Within r2SCAN, Sc2Pd2Ag (C2/c) is found to have a Vzz at the Sc nucleus of 0.94 ×10²¹ V/m², a quadrupole asymmetry parameter for scandium of 0.93, an unsigned quadrupole coupling constant (QCC) of Sc of 4.99 MHz, a highest Sc NQR frequency of 0.970 MHz, a Vzz at the Pd nucleus of 11.4 ×10²¹ V/m² and a quadrupole asymmetry parameter for palladium of 0.77.

Within r2SCAN+rVV10 shifted to the HSE06 gap, Na3Ca2NbSe6 (C2/m, monoclinic) is found to have a calculated offset of the absorption onset above the band gap of 0.27 eV, an energy at which direct absorption first reaches 10 per micrometre of 1.74 eV, an α at 589 nm (direct transitions only) of 33 per μm and a η_max of an ideal 0.5 μm thick solar cell (direct transitions only) of 25.5 %.